DFT results

- Sr2FeTaO6 (Fm-3m): PBEsol+SOC (remark: not the ground state) net spin moment 0.48 μB/atom
- CaTeF6 (Fm-3m): BEEF-vdW calculated lowest direct bandgap 4.608 eV
- Ba2CaRuS6 (I4/m): HSE06 E_f -1.36 eV/atom
- InPtPd2 (P4/mmm): SOGGA11 E_f -0.41 eV/atom
- CsK3Au2Bi2 (Pm): HSE06 calculated electronic band gap 1.21 eV
- IrWO5 (Amm2): HSE06 calculated electronic band gap 0.00 eV
- Ti2Pt (I4/mmm): LDA calculated electronic band gap 0.00 eV
- Cu2CdSiSTe2Se (Cm): evGW0@r²SCAN calculated electronic band gap 1.00 eV
- SnGe3 (R3m), +1% biaxial strain in the (0001) plane: PET-OMAD-S (machine-learned potential) total energy per atom referenced to zero strain 1.752 meV per atom, mean in-plane stress (negative in compression) 1.096 GPa
- BaMg4Sn2Si (P4/mmm): PET-MAD-S 1.6 (machine-learned potential) bulk elastic modulus 44 GPa
- SnGeSSe (Cm): r2SCAN cell parameter a 6.885 angstrom, b-axis lattice constant 3.976 angstrom, lattice parameter c 7.602 angstrom, crystallographic density Dx 5.062 g/cm3, average nearest-neighbor distance 2.671 angstrom, average distance d_avg from Se to the 3 nearest atoms 2.650 angstrom
- BaSr2Al2MoO9 (P-3m1): r2SCAN crystallographic density Dx 5.757 g/cm3, average nearest-neighbor distance 2.058 angstrom, cell parameter a 5.472 angstrom, lattice parameter c 6.744 angstrom, average distance d_avg from Sr to the 12 nearest atoms 2.735 angstrom, average distance d_avg from Ba to the 12 nearest atoms 2.759 angstrom
- Ag2CuPS4 (I-4): PBEsol atomic volume 19.3 Å³/atom
- AgHg2InS4 (I-42m): r²SCAN+SOC (remark: doubtful: the gap is so narrow that the bands may be inverted) electron effective mass m* 0.05 m_e
- ZrTiV2O8 (P1): r2SCAN net spin moment 0.17 μB/atom
- Ba3Mg3SbAs2H3 (R3): r2SCAN electron effective mass m* 0.38 m_e
- NaYAs2O7 (C2), -1% uniaxial strain along [100]: r2SCAN total energy per atom referenced to zero strain 0.411 meV per atom, uniaxial stress (tension positive) -0.912 GPa
- Au2CdZn3AlGaS8 (P1): PBEsol wavenumber of the lowest-lying optical phonon at the Brillouin zone centre (negative if imaginary) 18.78 1/cm
- SrCaRh3Mg (R3m): HSE06 atomic volume 19.2 Å³/atom
- Ag2HgGeS4 (I-42m): HSE06 calculated lowest direct bandgap 1.265 eV
- Zr4RhIn (P4/mmm): HSE06 E_f -0.49 eV/atom
- GeC3 (Imm2): r2SCAN calculated electronic band gap 0.62 eV
- Ca2N2S (C2/c), +1.6% uniaxial strain along [010], other dimensions held: r2SCAN average nearest-neighbor distance 2.001 angstrom, minimum first-shell distance around Ca 2.361 angstrom, longest Ca bond length in the first coordination shell 2.952 angstrom
- PdNiTe4 (P2/m), +2.25% shear strain between [001] and [010]: r²SCAN+D3(BJ) average nearest-neighbor distance 2.605 angstrom, minimum first-shell distance around Pd 2.684 angstrom, longest Pd bond length in the first coordination shell 2.706 angstrom
- Na2CaO2 (P-3m1): r2SCAN cell parameter a 3.612 angstrom, lattice parameter c 6.025 angstrom, crystallographic density Dx 2.879 g/cm3, average nearest-neighbor distance 2.301 angstrom
- Ag2MnPbS4 (I-42m): PBEsol mean density of states in a window of roughly ±0.2 eV centred on EF 0.365 states/eV per atom, spin polarization near EF 99.18 %, second-order elastic constant C11 76.42 GPa, second-order elastic constant C12 66.98 GPa, second-order elastic constant C13 56.06 GPa, second-order elastic constant C33 57.83 GPa
- Cs2PuCl6 (P-3m1): PBE0 net spin moment 0.44 μB/atom
- LaBiO2Se (P21/m), +3% uniaxial strain along [001], other dimensions held: r2SCAN wavenumber of the lowest-lying optical phonon at the Brillouin zone centre (negative if imaginary) 55.80 1/cm, mean high-frequency relative permittivity 6.502, isotropically averaged refractive index n(λ → ∞) 2.550
- Cs2MoOBr5 (I4mm), +3% biaxial strain in the (001) plane: r2SCAN (remark: without LO-TO splitting) highest optical phonon frequency at Γ 982 1/cm
- In3AlP2As2 (Amm2): LDA calculated lowest direct bandgap 0.326 eV
- TiSi4C5 (Imm2): GFN1-xTB (tight binding) (remark: doubtful) directionally averaged hole effective mass (harmonic mean) 1.594 m_e
- Li2ScGaS4 (I-4): AM05 calculated electronic band gap 2.65 eV